## NiRhAl3 (space group Cmcm, orthorhombic)
r2SCAN results
mean bond length at the Rh site for 8-fold coordination: 2.556 Å